| formula | space group | method | remark | result |
|---|---|---|---|---|
| Ti2Fe3Si4 | Cmce | r2SCAN meta-GGA | - | magnetic moment per atom 0.43 μB per atom |
| Rb2Mn2InCl7 | I4/mmm | r²SCAN+U+rVV10 | - | formation enthalpy -1.75 eV per atom |
| CuAlCl5 | C2/c | r²SCAN+rVV10 | - | hole mass parallel to the c-axis 2.6 mₑ; hole effective mass along b 4.0 mₑ; hole effective mass perpendicular to the bc plane 5.5 mₑ |
| 2H-niobium diselenide | - | r²SCAN+rVV10 | - | L* (CIELAB colour) 65; CIELAB a* -2; CIE b* -5; chroma in the CIE L*a*b* colour space 6 |
| ordered In0.125Ga0.75Al0.125 | P4/mmm | r2SCAN meta-GGA | - | V/N 18.7 Å^3/atom |
| Rb4NaH5 | R-3m | r2SCAN meta-GGA | - | non-SOC r2SCAN band gap 3.32 eV |
| PtN2S2 | C2/m | HSE06 hybrid DFT | - | computed band gap Eg 2.67 eV |
| ScAu5 | P-62m | r2SCAN meta-GGA | - | average net Bader charge per Sc atom 1.72 e; average net Bader charge per Au atom -0.34 e |
| Dy2GeBr2 | P-3m1 | HSE06 hybrid DFT | 4f levels left out | computed minimum direct energy gap 0.87 eV |
| Sc2Pd3Ag3 | P6_3/mmc | r2SCAN meta-GGA | - | mean imaginary part of the interband dielectric function from 800 to 2500 nm 37 |
| NbMn2Pd8 | C2/m | r2SCAN meta-GGA | - | Fermi-level DOS projected onto Nb 4d orbitals (per eV per Nb atom) 1.20; Fermi-level DOS projected onto Mn 3d orbitals (per eV per Mn atom) 0.24; Fermi-level DOS projected onto Pd 4d orbitals (per eV per Pd atom) 0.27 |
| La2Ni3CuGa4 | P-4m2 | r2SCAN meta-GGA | - | unscreened free-carrier plasma energy ħω_p 4.25 eV; lowest principal unscreened plasma frequency 3.05 eV; energy of the lowest plasmon mode 13.37 eV; localized surface plasmon resonance quality factor −ε1/ε2 at 633 nm 0.52; fraction of incident sunlight absorbed by an opaque specimen 37 %; fraction of daylight transmitted by a 10-nm-thick film 34 % |
| Ti8IrSi2 | C2/m | r2SCAN meta-GGA | - | principal EFG component Vzz at the Si site 1.47 ×10²¹ V/m²; Si quadrupolar asymmetry parameter ηQ 0.97 |
| ZrRuIrAl | F-43m | r2SCAN meta-GGA | - | aluminum 3p occupation number per atom 2.2; occupied Al 3p band center relative to the valence band maximum -3.88 eV |
| K3Ce2YO6 | C2/m | r²SCAN+U | - | potassium 3p occupation number per atom 5.9; occupied K 3p band center relative to the valence band maximum -15.24 eV; cerium 5d occupation number per atom 1.2; occupied Ce 5d band center relative to the valence band maximum -4.47 eV; cerium 4f occupation number per atom 1.2; occupied Ce 4f band center relative to the valence band maximum -0.44 eV |
| LaMg2Zn2Ga2 | R-3m | r2SCAN meta-GGA | metallic, and in good metals electrons carry most of the heat | Pugh's ratio B/G 1.25; longitudinal sound velocity vL 4.93 km s⁻¹; transverse sound velocity 3.07 km s⁻¹; Debye velocity 3.38 km s⁻¹; Debye characteristic temperature 368 K; minimum lattice contribution to the thermal conductivity 0.82 W/(m K) |